compound, space group, system, method, result
YNi2Al2, I4/mmm, "(100) surface, 5.9 Å film", HSE, calculated band gap 0.00 eV
CaZnGa3, "I-4m2, no. 119", -, HSE03, density of states within about 0.4 eV of the Fermi level 0.191 states/eV per atom
YTaGe, "I4/mmm, no. 139", "neutral Ge-on-Ta antisite defect, 30-atom supercell, referenced to the pure elements", GGA-PBEsol, defect formation energy -0.02 eV
AgGa6, "P4/mmm, no. 123", "Al on the Ga site (12-fold site), substituted fraction x = 1/24", r²SCAN+SOC, density of states within about 0.4 eV of the Fermi level 0.341 states/eV per atom